With HSE06, we obtain for WTaC₂ (#164) a calculated Eg of 0.0 eV.
With HISS, we obtain for K₃BP₂ (#15) a calculated Eg of 2.6 eV.
With DD-r2SCANH+SOC, we obtain for KNa4F5 (R-3m) a calculated Eg of 12.6 eV.
Calculations on Sc3HgGa2 (P4/mmm) with r2SCAN+D3(BJ) yield a calculated Eg of 0.0 eV.